Relaxed structures from a DFT study of the ligand transfer F* + AlCl(CH3)2 → Cl* + AlF(CH3)2, which hands Cl to a top Sc atom (originally bonded to 5 F; already with 1 Cl in place of as many F) on ScF3(100) at its fivefold site

They can include metastable forms and reference structures, such as a clean host or a free molecule. Learned potentials proposed many of the starting structures, and made any amorphous part.

A slab (ClF89Sc30), relaxed in r2SCAN+rVV10 with the first 35 atoms held:
120
Lattice="12.7155 0 0 0 12.7155 0 0 0 30" pbc="T T F"
F 8.837 1.39 6.002
F 1.21 3.934 6.002
F 6.298 6.477 6
F 11.379 9.02 6.001
F 3.749 11.561 6.002
Sc 8.912 1.263 7.825
Sc 1.282 3.806 7.824
Sc 6.368 6.349 7.822
Sc 11.455 8.892 7.823
Sc 3.825 11.435 7.824
F 10.866 0.598 7.906
F 0.639 1.844 7.917
F 3.237 3.141 7.907
F 5.725 4.387 7.915
F 8.323 5.684 7.906
F 10.812 6.931 7.918
F 0.694 8.227 7.902
F 3.183 9.474 7.919
F 5.78 10.771 7.904
F 8.268 12.017 7.918
F 4.487 0.663 8.087
F 6.963 1.904 8.101
F 9.573 3.205 8.089
F 12.049 4.447 8.099
F 1.943 5.748 8.091
F 4.419 6.989 8.096
F 7.029 8.292 8.088
F 9.506 9.533 8.1
F 12.117 10.835 8.087
F 1.877 12.076 8.102
Sc 0.005 0.001 8.293
Sc 5.091 2.544 8.293
Sc 10.177 5.087 8.293
Sc 2.548 7.63 8.292
Sc 7.634 10.173 8.293
F 8.956 1.143 9.993
F 1.327 3.7 9.974
F 6.414 6.201 9.974
F 11.518 8.772 9.976
F 3.902 11.323 9.979
F 12.653 0.123 10.207
F 5.038 2.699 10.207
F 10.111 5.255 10.205
F 2.471 7.766 10.209
F 7.547 10.364 10.196
F 6.97 8.285 11.835
F 9.519 3.197 11.914
Sc 1.273 3.804 11.93
Sc 6.368 6.362 11.926
Sc 11.45 8.88 11.93
Sc 3.825 11.444 11.932
F 4.432 0.652 11.998
Sc 8.909 1.266 11.969
F 6.975 1.871 12.031
F 12.068 4.42 12.014
F 1.884 5.733 12.014
F 4.441 6.961 12.005
F 9.525 9.506 11.981
F 12.067 10.799 12.008
F 1.904 12.045 11.99
F 10.821 0.638 12.201
F 0.67 1.892 12.201
F 3.185 3.209 12.162
F 5.76 4.461 12.248
F 8.27 5.755 12.216
F 10.842 6.975 12.212
F 0.643 8.284 12.225
F 3.218 9.532 12.201
Sc 7.632 10.158 12.219
F 5.735 10.834 12.233
F 8.299 12.054 12.209
Sc 5.092 2.549 12.266
Sc 10.17 5.065 12.267
Sc 2.552 7.623 12.271
Sc 0.006 12.698 12.269
F 8.913 1.544 13.99
F 1.225 3.923 13.999
F 6.343 6.653 14
F 11.331 8.999 14
F 3.765 11.586 14.007
F 5.052 2.468 14.217
F 10.199 4.914 14.224
F 2.634 7.525 14.227
F 7.58 9.685 14.153
F 0.101 12.543 14.216
F 8.216 11.984 15.037
Sc 8.823 1.061 15.909
Sc 1.258 3.791 15.916
Sc 6.395 6.478 15.916
Sc 11.421 8.824 15.909
Sc 3.809 11.482 15.923
F 10.735 0.485 16.004
F 6.983 1.803 16.118
F 0.641 1.903 16.091
F 5.758 4.58 16.055
F 8.228 5.761 16.119
F 10.797 6.956 16.139
F 0.586 8.219 16.068
F 3.231 9.584 16.133
Sc 7.693 10.329 16.071
F 5.725 10.835 16.148
F 3.127 3.179 16.178
F 9.544 9.512 16.248
F 4.427 0.609 16.306
Sc 5.111 2.598 16.346
F 9.48 2.965 16.3
F 12.11 4.374 16.282
F 1.903 5.654 16.262
F 4.531 7.034 16.306
F 12.068 10.667 16.295
F 1.95 12.026 16.291
Sc 10.123 4.936 16.365
Sc 2.548 7.623 16.363
F 7.022 8.357 16.434
Sc 12.682 12.66 16.352
Cl 8.26 12.03 17.831
F 12.618 0.093 18.173
F 5.151 2.742 18.168
F 10.068 5.107 18.184
F 2.454 7.75 18.185

A slab (AlC2Cl2F89H6Sc30), relaxed in r2SCAN+rVV10 with the first 35 atoms held:
130
Lattice="12.7155 0 0 0 12.7155 0 0 0 30" pbc="T T F"
F 8.837 1.39 6.002
F 1.21 3.934 6.002
F 6.298 6.477 6
F 11.379 9.02 6.001
F 3.749 11.561 6.002
Sc 8.912 1.263 7.825
Sc 1.282 3.806 7.824
Sc 6.368 6.349 7.822
Sc 11.455 8.892 7.823
Sc 3.825 11.435 7.824
F 10.866 0.598 7.906
F 0.639 1.844 7.917
F 3.237 3.141 7.907
F 5.725 4.387 7.915
F 8.323 5.684 7.906
F 10.812 6.931 7.918
F 0.694 8.227 7.902
F 3.183 9.474 7.919
F 5.78 10.771 7.904
F 8.268 12.017 7.918
F 4.487 0.663 8.087
F 6.963 1.904 8.101
F 9.573 3.205 8.089
F 12.049 4.447 8.099
F 1.943 5.748 8.091
F 4.419 6.989 8.096
F 7.029 8.292 8.088
F 9.506 9.533 8.1
F 12.117 10.835 8.087
F 1.877 12.076 8.102
Sc 0.005 0.001 8.293
Sc 5.091 2.544 8.293
Sc 10.177 5.087 8.293
Sc 2.548 7.63 8.292
Sc 7.634 10.173 8.293
F 8.944 1.154 9.989
F 1.313 3.678 9.974
F 6.41 6.212 9.98
F 11.538 8.759 9.972
F 3.886 11.322 10.021
F 12.674 0.139 10.206
F 5.035 2.695 10.207
F 10.117 5.263 10.206
F 2.469 7.813 10.201
F 7.536 10.365 10.191
F 6.952 8.289 11.848
F 9.498 3.212 11.909
Sc 1.27 3.803 11.927
F 1.865 5.74 11.918
Sc 6.368 6.363 11.934
Sc 11.447 8.885 11.922
F 9.527 9.497 11.928
F 4.419 0.66 12.016
Sc 8.905 1.273 11.966
F 6.968 1.864 12.047
F 12.062 4.408 12.026
F 4.43 6.951 12.012
F 12.054 10.804 11.99
Sc 3.823 11.443 12.003
F 1.891 12.031 12.03
F 10.822 0.66 12.159
F 0.679 1.897 12.242
F 3.182 3.227 12.16
F 5.769 4.46 12.226
F 8.274 5.776 12.222
F 10.855 6.976 12.219
Sc 2.542 7.618 12.219
F 0.644 8.293 12.231
Sc 7.638 10.163 12.207
F 8.312 12.057 12.196
Sc 5.087 2.55 12.269
Sc 10.167 5.07 12.268
F 3.221 9.507 12.259
F 5.746 10.832 12.253
Sc 0 12.702 12.267
F 8.94 1.555 13.989
F 1.257 4.015 14.004
F 6.323 6.614 14.018
F 11.333 9.012 14
F 3.78 11.588 14.047
F 7.715 9.661 14.123
F 5.047 2.53 14.219
F 10.198 4.919 14.226
F 2.53 7.335 14.19
F 12.71 12.554 14.211
F 8.286 11.985 15.013
F 3.159 9.493 15.815
Sc 8.822 1.065 15.906
Sc 1.255 3.801 15.914
Sc 6.384 6.47 15.94
Sc 11.395 8.836 15.908
F 5.759 10.801 15.919
Sc 7.697 10.341 16.027
Sc 3.81 11.439 16.033
F 10.727 0.495 16.074
F 6.986 1.821 16.101
F 0.632 1.926 16.058
F 5.735 4.589 16.104
F 8.217 5.757 16.128
F 10.792 6.963 16.128
F 0.577 8.191 16.13
F 3.12 3.213 16.189
F 4.47 7.034 16.25
Sc 2.528 7.621 16.183
F 1.91 12.012 16.162
F 4.419 0.615 16.256
Sc 5.099 2.573 16.349
F 9.482 2.976 16.303
F 12.115 4.4 16.28
F 9.551 9.515 16.29
F 12.072 10.658 16.311
Sc 12.689 12.662 16.344
Sc 10.116 4.939 16.363
F 1.892 5.685 16.388
F 7.03 8.357 16.354
Cl 8.169 12.042 17.808
F 2.62 8.079 18.137
F 12.682 0.102 18.166
F 5.136 2.736 18.17
F 10.095 5.124 18.183
H 5.938 8.205 18.377
Cl 3.926 10.923 18.53
H 5.188 6.777 19.129
C 5.364 7.854 19.238
Al 3.669 8.815 19.405
H 6.004 7.979 20.115
H 1.653 9.504 20.808
C 2.609 9.015 21.011
H 2.392 8.05 21.477
H 3.122 9.623 21.76

A slab (AlC2Cl2F89H6Sc30), relaxed in r2SCAN+rVV10 with the first 35 atoms held:
130
Lattice="12.7155 0 0 0 12.7155 0 0 0 30" pbc="T T F"
F 8.837 1.39 6.002
F 1.21 3.934 6.002
F 6.298 6.477 6
F 11.379 9.02 6.001
F 3.749 11.561 6.002
Sc 8.912 1.263 7.825
Sc 1.282 3.806 7.824
Sc 6.368 6.349 7.822
Sc 11.455 8.892 7.823
Sc 3.825 11.435 7.824
F 10.866 0.598 7.906
F 0.639 1.844 7.917
F 3.237 3.141 7.907
F 5.725 4.387 7.915
F 8.323 5.684 7.906
F 10.812 6.931 7.918
F 0.694 8.227 7.902
F 3.183 9.474 7.919
F 5.78 10.771 7.904
F 8.268 12.017 7.918
F 4.487 0.663 8.087
F 6.963 1.904 8.101
F 9.573 3.205 8.089
F 12.049 4.447 8.099
F 1.943 5.748 8.091
F 4.419 6.989 8.096
F 7.029 8.292 8.088
F 9.506 9.533 8.1
F 12.117 10.835 8.087
F 1.877 12.076 8.102
Sc 0.005 0.001 8.293
Sc 5.091 2.544 8.293
Sc 10.177 5.087 8.293
Sc 2.548 7.63 8.292
Sc 7.634 10.173 8.293
F 8.969 1.14 10.004
F 1.293 3.695 10.006
F 6.386 6.193 9.966
F 11.488 8.723 9.969
F 3.916 11.309 9.977
F 12.645 0.234 10.191
F 5.065 2.699 10.201
F 10.152 5.268 10.211
F 2.485 7.779 10.209
F 7.549 10.367 10.2
F 6.967 8.284 11.792
F 12.084 10.815 11.789
F 9.541 3.19 11.925
Sc 6.363 6.361 11.916
Sc 11.454 8.896 11.914
Sc 3.826 11.439 11.927
F 1.909 12.065 11.936
F 4.459 0.634 11.981
Sc 8.913 1.268 11.98
F 6.991 1.882 12.035
Sc 1.275 3.803 11.99
F 1.899 5.736 11.986
F 4.444 6.979 12.037
F 9.527 9.516 12.013
F 3.189 3.174 12.121
F 12.067 4.443 12.088
F 8.268 5.759 12.147
F 10.818 0.609 12.237
F 0.633 8.278 12.207
F 3.201 9.537 12.206
Sc 7.626 10.149 12.222
F 8.287 12.052 12.207
Sc 0.006 12.69 12.203
F 0.647 1.879 12.273
Sc 5.094 2.545 12.254
F 5.75 4.464 12.251
Sc 10.167 5.078 12.275
F 10.827 7.009 12.307
Sc 2.544 7.619 12.272
F 5.728 10.821 12.269
F 8.911 1.502 14.026
F 1.333 3.961 14.017
F 6.388 6.632 13.994
F 11.477 9.322 13.957
F 3.7 11.597 14.005
F 7.541 9.547 14.133
F 0.083 12.28 14.145
F 5.067 2.421 14.193
F 10.022 4.878 14.22
F 2.591 7.546 14.231
F 8.138 11.843 14.968
F 0.537 1.84 15.616
F 10.779 7.118 15.622
Sc 11.458 8.951 15.837
F 10.686 0.277 15.868
Sc 8.73 0.85 15.888
Sc 6.376 6.412 15.906
Sc 3.766 11.454 15.915
F 6.917 1.626 16.021
Sc 1.248 3.754 16.002
F 5.784 4.519 15.999
F 12.108 4.524 16.013
Sc 7.631 10.198 16.04
F 3.148 3.101 16.082
F 0.563 8.24 16.116
F 3.167 9.578 16.125
F 5.674 10.773 16.091
Sc 12.661 12.706 16.121
F 8.239 5.824 16.203
F 9.552 9.53 16.197
F 4.395 0.559 16.325
Sc 5.094 2.543 16.313
Sc 10.234 5.234 16.306
F 1.936 5.635 16.279
F 4.522 7.007 16.275
F 1.887 12.056 16.287
Sc 2.528 7.585 16.369
F 6.988 8.298 16.473
F 12.11 10.748 16.457
Cl 9.548 2.893 17.067
Cl 8.197 11.89 17.806
F 1.002 3.149 17.926
F 12.652 0.673 17.998
F 10.488 5.895 18.001
F 5.223 2.744 18.127
F 2.494 7.784 18.189
H 2.998 0.773 18.475
Al 0.768 1.836 19.125
C 2.504 1.009 19.424
H 2.419 0.075 19.99
H 3.199 1.651 19.969
H 11.379 3.008 19.963
C 12.182 2.428 20.427
H 11.713 1.59 20.951
H 12.633 3.066 21.192

A slab (AlC2Cl2F89H6Sc30), relaxed in r2SCAN+rVV10 with the first 35 atoms held:
130
Lattice="12.7155 0 0 0 12.7155 0 0 0 30" pbc="T T F"
F 8.837 1.39 6.002
F 1.21 3.934 6.002
F 6.298 6.477 6
F 11.379 9.02 6.001
F 3.749 11.561 6.002
Sc 8.912 1.263 7.825
Sc 1.282 3.806 7.824
Sc 6.368 6.349 7.822
Sc 11.455 8.892 7.823
Sc 3.825 11.435 7.824
F 10.866 0.598 7.906
F 0.639 1.844 7.917
F 3.237 3.141 7.907
F 5.725 4.387 7.915
F 8.323 5.684 7.906
F 10.812 6.931 7.918
F 0.694 8.227 7.902
F 3.183 9.474 7.919
F 5.78 10.771 7.904
F 8.268 12.017 7.918
F 4.487 0.663 8.087
F 6.963 1.904 8.101
F 9.573 3.205 8.089
F 12.049 4.447 8.099
F 1.943 5.748 8.091
F 4.419 6.989 8.096
F 7.029 8.292 8.088
F 9.506 9.533 8.1
F 12.117 10.835 8.087
F 1.877 12.076 8.102
Sc 0.005 0.001 8.293
Sc 5.091 2.544 8.293
Sc 10.177 5.087 8.293
Sc 2.548 7.63 8.292
Sc 7.634 10.173 8.293
F 8.949 1.159 10
F 1.265 3.733 10.009
F 6.362 6.195 9.968
F 11.481 8.743 9.971
F 3.914 11.326 9.973
F 12.646 0.156 10.2
F 5.1 2.695 10.203
F 10.196 5.243 10.213
F 2.506 7.757 10.208
F 7.557 10.354 10.201
F 6.934 8.289 11.791
Sc 6.362 6.361 11.917
Sc 11.447 8.892 11.919
F 12.046 10.811 11.915
Sc 3.819 11.452 11.923
F 4.433 0.654 11.983
Sc 8.904 1.26 11.976
F 3.202 3.214 12.05
F 9.515 3.2 11.953
Sc 1.277 3.808 11.996
F 1.866 5.754 12.031
F 9.512 9.489 12.032
F 1.897 12.044 11.96
F 6.976 1.865 12.072
F 8.281 5.777 12.064
F 4.443 6.954 12.091
F 10.814 0.639 12.203
F 0.659 1.887 12.222
F 12.055 4.426 12.183
F 0.639 8.3 12.174
F 3.226 9.539 12.169
Sc 7.614 10.146 12.225
F 8.3 12.042 12.192
Sc 5.086 2.552 12.26
F 5.777 4.459 12.266
Sc 10.159 5.077 12.253
F 10.841 6.986 12.283
Sc 2.545 7.633 12.267
F 5.732 10.849 12.256
Sc 0.001 12.7 12.255
F 8.91 1.487 14.015
F 1.428 3.871 14.022
F 6.51 6.584 14.009
F 11.44 9.12 13.987
F 3.718 11.603 13.996
F 7.501 9.516 14.127
F 4.966 2.468 14.206
F 9.873 5.007 14.233
F 2.597 7.645 14.219
F 0.073 12.445 14.19
F 8.133 11.809 14.931
F 12.047 4.517 15.667
F 10.646 0.311 15.9
Sc 8.707 0.802 15.862
F 0.544 1.928 15.91
Sc 6.421 6.397 15.92
Sc 11.468 8.956 15.892
Sc 3.753 11.481 15.911
F 6.879 1.587 15.955
Sc 1.244 3.817 16.015
F 5.845 4.505 16.013
Sc 7.611 10.184 16.028
F 1.918 5.716 16.13
F 10.775 7.087 16.062
F 5.67 10.782 16.075
Sc 10.244 5.138 16.227
F 4.559 6.991 16.193
F 0.581 8.251 16.161
F 9.536 9.519 16.168
F 3.193 9.597 16.154
Sc 12.645 0.027 16.309
Sc 5.089 2.544 16.331
F 3.133 3.169 16.256
Sc 2.567 7.62 16.344
F 1.9 12.052 16.278
F 4.371 0.582 16.364
F 8.304 5.85 16.385
F 12.089 10.729 16.404
F 6.996 8.284 16.493
Cl 9.429 2.926 17.005
Cl 8.159 11.875 17.789
F 0.662 3.985 17.95
F 12.548 0.274 18.119
F 5.334 2.721 18.134
F 11.016 5.267 18.074
F 2.619 7.706 18.173
Al 12.248 4.565 19.226
H 11.413 2.146 19.429
H 0.646 6.887 19.429
C 11.452 3.02 20.083
C 0.324 6.097 20.113
H 10.431 3.22 20.423
H 1.211 5.816 20.688
H 12.338 6.544 20.824
H 12.025 2.726 20.968

A slab (Cl2F88Sc30), relaxed in r2SCAN+rVV10 with the first 35 atoms held:
120
Lattice="12.7155 0 0 0 12.7155 0 0 0 30" pbc="T T F"
F 8.837 1.39 6.002
F 1.21 3.934 6.002
F 6.298 6.477 6
F 11.379 9.02 6.001
F 3.749 11.561 6.002
Sc 8.912 1.263 7.825
Sc 1.282 3.806 7.824
Sc 6.368 6.349 7.822
Sc 11.455 8.892 7.823
Sc 3.825 11.435 7.824
F 10.866 0.598 7.906
F 0.639 1.844 7.917
F 3.237 3.141 7.907
F 5.725 4.387 7.915
F 8.323 5.684 7.906
F 10.812 6.931 7.918
F 0.694 8.227 7.902
F 3.183 9.474 7.919
F 5.78 10.771 7.904
F 8.268 12.017 7.918
F 4.487 0.663 8.087
F 6.963 1.904 8.101
F 9.573 3.205 8.089
F 12.049 4.447 8.099
F 1.943 5.748 8.091
F 4.419 6.989 8.096
F 7.029 8.292 8.088
F 9.506 9.533 8.1
F 12.117 10.835 8.087
F 1.877 12.076 8.102
Sc 0.005 0.001 8.293
Sc 5.091 2.544 8.293
Sc 10.177 5.087 8.293
Sc 2.548 7.63 8.292
Sc 7.634 10.173 8.293
F 8.947 1.15 10.004
F 1.303 3.694 9.972
F 6.403 6.181 9.969
F 11.496 8.738 9.97
F 3.911 11.309 9.977
F 12.662 0.193 10.198
F 5.066 2.696 10.206
F 10.137 5.261 10.213
F 2.484 7.777 10.208
F 7.55 10.359 10.2
F 6.977 8.274 11.788
F 9.537 3.19 11.931
Sc 1.274 3.803 11.926
Sc 6.367 6.358 11.918
Sc 11.455 8.894 11.918
F 12.094 10.811 11.863
Sc 3.824 11.44 11.927
F 4.459 0.638 11.981
Sc 8.911 1.263 11.983
F 1.903 5.728 11.982
F 4.446 6.975 12.019
F 9.528 9.516 12.008
F 1.914 12.069 11.959
F 6.983 1.887 12.076
F 3.179 3.184 12.105
F 12.079 4.45 12.052
F 10.815 0.613 12.205
F 0.647 1.904 12.237
F 8.269 5.746 12.201
F 0.635 8.263 12.203
F 3.199 9.536 12.214
Sc 7.625 10.145 12.223
F 8.278 12.05 12.201
Sc 0.008 12.697 12.25
Sc 5.088 2.545 12.262
F 5.746 4.461 12.256
Sc 10.171 5.072 12.281
F 10.823 7.001 12.292
Sc 2.549 7.62 12.269
F 5.727 10.813 12.254
F 8.922 1.487 14.023
F 1.316 3.955 13.992
F 6.356 6.63 13.992
F 11.457 9.258 13.958
F 3.732 11.608 13.999
F 7.525 9.529 14.128
F 4.959 2.46 14.209
F 10.151 4.828 14.233
F 2.595 7.513 14.227
F 0.11 12.479 14.19
F 8.164 11.813 14.959
F 10.829 7.054 15.624
Sc 11.456 8.914 15.844
F 10.677 0.302 15.893
Sc 8.742 0.824 15.885
Sc 1.282 3.794 15.904
Sc 6.379 6.403 15.901
Sc 3.771 11.458 15.911
F 6.898 1.594 15.961
F 0.586 1.929 15.978
F 5.788 4.506 16.017
Sc 7.634 10.182 16.038
F 8.257 5.817 16.123
F 0.575 8.212 16.118
F 3.195 9.567 16.109
F 5.683 10.771 16.087
F 12.162 4.486 16.227
F 9.539 9.469 16.196
Sc 5.115 2.527 16.332
F 3.124 3.136 16.252
Sc 10.231 5.208 16.329
F 1.947 5.639 16.282
F 4.522 6.987 16.267
F 1.918 12.028 16.29
Sc 12.656 12.694 16.32
F 4.384 0.567 16.351
Sc 2.544 7.608 16.368
F 12.104 10.697 16.386
F 6.98 8.279 16.476
Cl 9.459 2.912 17.064
Cl 8.181 11.873 17.798
F 10.401 5.917 18.013
F 12.572 0.264 18.122
F 5.292 2.7 18.142
F 2.518 7.751 18.191
